- Fe2P-type Mn₂P in P-62m, #189: r²SCAN density 6.27 g/cm³, E_compound − E_competing phases 13 meV atom⁻¹, cohesive energy Ec 3.82 eV per atom, density of states at the Fermi level 0.48 per eV per atom; vs observed: density 6.32 g/cm³ (Fe2P type)
- ScGaO2 in P21/c: r²SCAN density 4.62 g/cm³, E_compound − E_competing phases 73 meV atom⁻¹, cohesive energy Ec 5.92 eV per atom, density of states at the Fermi level 0.05 per eV per atom
- rhombohedral SnAlN in R-3m, #166: r²SCAN+rVV10 density 5.02 g/cm³, E_compound − E_competing phases 337 meV atom⁻¹, cohesive energy Ec 4.78 eV per atom, density of states at the Fermi level 0.28 per eV per atom
- monoclinic CsRbSc₆In₆N₂O₄F₄₀ in Pm, #6: r²SCAN density 4.06 g/cm³, E_compound − E_competing phases 9 meV atom⁻¹
- rhombohedral SnCaN₂ in R-3m, #166: r²SCAN+rVV10 density 5.99 g/cm³, cohesive energy Ec 4.52 eV per atom
- Co3P4 in P21/m, no spin: r²SCAN+rVV10 density 5.66 g/cm³, cohesive energy Ec 4.56 eV per atom, density of states at the Fermi level 0.468 per eV per atom
- Mg2HfAs in P4/nmm: r²SCAN+rVV10 density 6.18 g/cm³, E_compound − E_competing phases 282 meV atom⁻¹, cohesive energy Ec 3.66 eV per atom, density of states at the Fermi level 0.40 per eV per atom
- triclinic Sb₂Se₃ in P-1, #2, NM calculation: r²SCAN+rVV10 density 5.08 g/cm³, cohesive energy Ec 2.97 eV per atom; vs observed: Sb2Se3 (Pnma): density 5.81 g/cm³ (300 K), cohesive energy 2.82 eV per atom (heats of formation)
- triclinic MnAlO₅B in P-1, #2: r²SCAN+U density 4.26 g/cm³, E_compound − E_competing phases 9 meV atom⁻¹
- rhombohedral ZrB₃ in R-3m, #166: r²SCAN density 5.25 g/cm³, E_compound − E_competing phases 280 meV atom⁻¹, cohesive energy Ec 6.58 eV per atom, density of states at the Fermi level 0.15 per eV per atom
- orthorhombic AlNaTe₂ in Pmc2₁, #26: r²SCAN density 3.66 g/cm³, E_compound − E_competing phases 35 meV atom⁻¹, cohesive energy Ec 3.10 eV per atom
- monoclinic Al₂MnCaO₆ in C2/m, #12: r²SCAN+U+rVV10 density 3.61 g/cm³, E_compound − E_competing phases 24 meV atom⁻¹
- tetragonal Rh₄FeSc₂SiB₂ in P4/mbm, #127: r²SCAN density 8.17 g/cm³, E_compound − E_competing phases -4 meV atom⁻¹, cohesive energy Ec 6.04 eV per atom, density of states at the Fermi level 0.17 per eV per atom
- monoclinic FeMnF₆ in C2/c, #15: r²SCAN+U density 2.69 g/cm³, E_compound − E_competing phases 43 meV atom⁻¹
- tetragonal Au₂Se in I4₁/amd, #141, NM calculation: r²SCAN+rVV10 density 12.42 g/cm³, cohesive energy Ec 3.45 eV per atom, density of states at the Fermi level 0.083 per eV per atom
- V2O(PO4) in I41/amd: r²SCAN+U density 3.92 g/cm³, density of states at the Fermi level 0.059 per eV per atom
- triclinic Sb₂SiTe₅ in P-1, #2: r²SCAN+rVV10 density 5.63 g/cm³, E_compound − E_competing phases 117 meV atom⁻¹, cohesive energy Ec 2.87 eV per atom
- orthorhombic KNaAg₂N₂O₆F₂ in Imm2, #44: r²SCAN density 3.75 g/cm³, E_compound − E_competing phases 57 meV atom⁻¹, cohesive energy Ec 3.59 eV per atom
- Ca2SnI3 in P-3m1: r²SCAN+rVV10 density 4.27 g/cm³, E_compound − E_competing phases 20 meV atom⁻¹, cohesive energy Ec 3.55 eV per atom
- tetragonal Al₃GaNi₂O₈ in P4₁22, #91: r²SCAN density 4.98 g/cm³, E_compound − E_competing phases -14 meV atom⁻¹, cohesive energy Ec 5.77 eV per atom
- monoclinic SnCoNiO₅ in Cc, #9: r²SCAN+U+rVV10 density 6.18 g/cm³, E_compound − E_competing phases 151 meV atom⁻¹
- tetragonal AuAgTe in I4₁22, #98: r²SCAN+rVV10 density 9.83 g/cm³, E_compound − E_competing phases 56 meV atom⁻¹, cohesive energy Ec 3.19 eV per atom
- tetragonal ThGeO₄ in I4₁/a, #88: r²SCAN density 7.99 g/cm³, E_compound − E_competing phases -8 meV atom⁻¹, cohesive energy Ec 6.54 eV per atom; vs observed: density 8.05 g/cm³ (scheelite (α), X-ray density)
- monoclinic MoSn₃O₆ in P2₁, #4: r²SCAN+rVV10 density 5.76 g/cm³, E_compound − E_competing phases 218 meV atom⁻¹, cohesive energy Ec 4.95 eV per atom
- monoclinic Fe₁₁O₁₆ in P2/m, #10: r²SCAN+U density 4.92 g/cm³, E_compound − E_competing phases 27 meV atom⁻¹
- monoclinic OsBiO₄ in C2/c, #15: r²SCAN density 10.13 g/cm³, E_compound − E_competing phases -21 meV atom⁻¹, cohesive energy Ec 4.87 eV per atom
- orthorhombic Co₄Fe₄Li₇As₈ in Pmm2, #25: r²SCAN density 5.08 g/cm³, E_compound − E_competing phases 57 meV atom⁻¹, cohesive energy Ec 3.54 eV per atom, density of states at the Fermi level 0.33 per eV per atom
- rhombohedral AgYTe₂ in R-3m, #166, NM calculation: r²SCAN+rVV10 density 6.52 g/cm³, cohesive energy Ec 4.15 eV per atom; vs observed: AgYTe2 (trigonal, CuScS2 type, P3m1): density 6.6 g/cm³ (X-ray)
- rhombohedral HfZn₂O₄ in R-3m, #166: r²SCAN density 7.68 g/cm³, E_compound − E_competing phases 171 meV atom⁻¹, cohesive energy Ec 5.35 eV per atom
- orthorhombic In₃C₂F in Pnma, #62: r²SCAN density 4.82 g/cm³, E_compound − E_competing phases 593 meV atom⁻¹, cohesive energy Ec 3.92 eV per atom, density of states at the Fermi level 0.05 per eV per atom
- monoclinic NbSnF₆ in P2₁/c, #14: r²SCAN+rVV10 density 4.72 g/cm³, E_compound − E_competing phases 53 meV atom⁻¹, cohesive energy Ec 4.89 eV per atom
- tetragonal FeMnBiBaO₅ in P4/nmm, #129: r²SCAN+U density 7.22 g/cm³, E_compound − E_competing phases 41 meV atom⁻¹